| Formula | System | Theory | Result |
|---|---|---|---|
| gas-phase protonolysis TS for WH$_2$(O)Cl$_2$ + H$_2$ → WH$_3$(O)Cl + HCl | singlet path | ωB97X-V | forming H–Cl bond length 1.50 Å; Mayer's bond order for the nascent hydrogen-chlorine bond 0.51 |
| encounter complex of the gas-phase protolysis NiCl$_2$ + (CH$_3$)$_3$CNH$_2$ → Ni((CH$_3$)$_3$CNH)Cl + HCl | triplet | ωB97X-D3(BJ) | H–Cl distance (bond formed in the reaction) 2.88 Å; MBO of the H–Cl bond that forms in the reaction 0.03 |
| TS of the protolysis SnCl$_4$(g) + CH$_3$CH(CH$_3$)OH(g) → Sn(CH$_3$CH(CH$_3$)O)Cl$_3$(g) + HCl(g) | singlet path | ωB97X-D3(BJ) | forming H–Cl bond length 1.44 Å; Mayer's bond order for the nascent hydrogen-chlorine bond 0.66 |
| encounter complex in the gas-phase protolytic reaction of In(OH)$_2$Cl with H$_2$O yielding In(OH)$_3$ and HCl | singlet | ωB97X-D3(BJ) | H–Cl distance (bond formed in the reaction) 4.42 Å; MBO of the H–Cl bond that forms in the reaction 0.00 |